Computed values

Task: estimate the DFT-r2SCAN result for zirconium digermanide (ZrGe$_{2}$) in Fddd.
Answer: ρ$_{calc}$ 7.23 g/cm^3, E$_{compound}$ − E$_{competing}$ phases 91 meV atom⁻¹, atomisation energy per atom 5.01 eV per atom and density of states at the Fermi level 0.32 per eV per atom

Q: What does DFT-r2SCAN give for Hf$_{10}$C$_{6}$As$_{5}$ (0001) in P6$_{3}$/mmc?
A: The specific surface energy is 0.20 J m-2.

Task: estimate the r²SCAN+rVV10 result for IrAl$_{3}$Te$_{6}$ in P-31c.
Answer: net spin moment 0.00 Bohr magnetons per atom

Task: estimate the r²SCAN+rVV10 result for the (100) facet of tantalum(IV) selenide (TaSe$_{2}$) in Ama2.
Answer: specific surface energy 0.16 J m-2

Q: What does RPBE against the same mixture relaxed again give for LiLaAg$_{15}$Ga$_8$Al$_7$Se$_{32}$ in P2 (compare: mixture)?
A: The E$_{RPBE}$(compound) − E$_{RPBE}$(competing-phase mixture) is 17 meV atom⁻¹.

Task: estimate the DFT-r2SCAN result for TiV2O7 in Pa-3.
Answer: average sound velocity v$_{m}$ 4.15 km s⁻¹, max. P-wave velocity V$_{P}$ over all directions 7.01 km s⁻¹, minimum sound velocity over all directions 3.42 km s⁻¹, polycrystalline specific acoustic impedance ρv_L 18.2 MRayl and Cahill's glass limit of the phonon thermal conductivity at 300 K 1.06 W/m-K

Q: What does DFT-HSE06 give for Ta$_{7}$IrGd$_{8}$O$_{32}$ in C2?
A: The theoretical band gap is 1.86 eV.

Task: estimate the DFT-r2SCAN result for Al$_{4}$Co$_{25}$ in I-43m.
Answer: ρ$_{calc}$ 8.10 g/cm^3, E$_{compound}$ − E$_{competing}$ phases 79 meV atom⁻¹, atomisation energy per atom 4.64 eV per atom and density of states at the Fermi level 0.94 per eV per atom